r2SCAN+rVV10 predicts that one H2 molecule in amorphous GeSe2 (at one cell's lowest site, centred 3.56 Å from the nearest atom of the undisturbed glass, closest contact H to Se 3.33 Å, at rest) (remark: a learned potential made the glass) has a total Bader charge of the molecule of -0.01 e, a separation of the bonded atoms in the molecule of 0.748 Å, a largest atomic displacement u_max (glass atoms only) of 0.07 Å and a distortion energy of the glass matrix of 0.00 eV. r2SCAN+rVV10 gives one Cl2 molecule in Si22C22O33H66 supercell representing low-k OSG (SiCOH) with one terminal methyl per Si (TS geometry at one supercell's bottleneck, centred 1.09 Å from the nearest atom of the empty host, with a closest Cl–H contact of 2.66 Å) (remark: the glass is a bond-switching model; for the intact gas, which may also react with the glass; a lower path may be missing) a total Bader charge of the molecule of 0.01 e, a separation of the bonded atoms in the molecule of 1.970 Å, a largest atomic displacement u_max (glass atoms only) of 2.15 Å and a distortion energy of the glass matrix of 1.13 eV. r2SCAN+rVV10 predicts that one CO molecule in amorphous-phase GeS2 (at one cell's bottleneck, in a ring of 8 Ge and 8 S atoms, centred 2.48 Å from the nearest atom of the undisturbed glass, closest contact O to S 2.95 Å, at the transition state) (remark: a learned potential made the glass) has a total Bader charge of the molecule of -0.05 e, a separation of the bonded atoms in the molecule of 1.138 Å, a largest atomic displacement u_max (glass atoms only) of 0.66 Å and a distortion energy of the glass matrix of 0.38 eV. r2SCAN+rVV10 gives one H2 molecule in amorphous La2Si2O7 (at one cell's lowest site, centred 2.59 Å from the nearest atom of the undisturbed glass, closest contact H to O 2.36 Å, at rest) (remark: a learned potential made the glass) a total Bader charge of the molecule of -0.01 e, a separation of the bonded atoms in the molecule of 0.750 Å, a largest atomic displacement u_max (glass atoms only) of 0.11 Å and a distortion energy of the glass matrix of 0.02 eV. r2SCAN+rVV10 gives one triplet O2 molecule in amorphous SiOₓ with x = 1.75 (modelled as Si40O70) (at one cell's lowest site, centred 3.11 Å from the nearest atom of the undisturbed glass, closest contact O to O 3.08 Å, at rest) (remark: the glass is a bond-switching model; the search can miss sites where the gas takes an electron or reacts) a total Bader charge of the molecule of -0.02 e, an on-molecule spin as a fraction of the free-molecule spin (S/S_free) of 0.99, a separation of the bonded atoms in the molecule of 1.225 Å, a largest atomic displacement u_max (glass atoms only) of 0.05 Å and a distortion energy of the glass matrix of 0.00 eV.